GaN (gallium(III) nitride), Ag incorporated on the Ga sublattice, charge -1, spin 1/2, about C3v symmetry, nucleus: Ag with 4 N at 2.14 to 2.20 Å, part of the defect, 2.14 Å from the atom with the most spin by HSE06 hybrid DFT (remark: transition-metal guests' couplings missed their lab check; the orbital term is left out, and may be large) => ¹⁰⁷Ag isotropic hyperfine parameter A_iso 86.5 MHz, axial component b of the ¹⁰⁷Ag hyperfine tensor (A∥ = A_iso + 2b) -29.2 MHz